Calculated properties

| compound | space group | system | functional | remark | E$_{ads}$ per N atom (vs. ½ N$_{2}$, negative = exothermic, ZPE excluded) [eV] |
|---|---|---|---|---|---|
| CuAl2 | I4/mcm | free-standing 1.1 nm thick (100) film, 11 atomic layers, both faces Al-terminated and cut 1.09 Å above the next Al layer, with 3.5 N atoms/nm² adsorbed in an ordered layer on the top face | PBEsol on rescaled r2SCAN geometries | not checked against measurements; partly reconstructed from the ideal cut | -1.07 |
| TiSi2 | Fddd | free-standing 0.62 nm thick (010) film, with a the shortest axis and c the longest, 9 atomic layers, both faces Si-terminated and cut 0.72 Å above the next Ti layer, with 4.9 N atoms/nm² adsorbed in an ordered layer on the top face | RPBE on rescaled r2SCAN geometries | not checked against measurements; partly reconstructed from the ideal cut | -0.21 |